[r2SCAN+rVV10] Si(001) surface with a 2×1 surface unit cell and H termination, reaction Si2H6(g) + H* → Si2H5* + H2(g) (exchange with a surface group; the molecule's Si atom gives one of its own H atoms to the leaving group, and takes the surface's) at a surface Ge atom next to Ge, surface cell area 2.36 nm²: lower bound on the magnitude of the imaginary frequency at the transition state = 873 cm^-1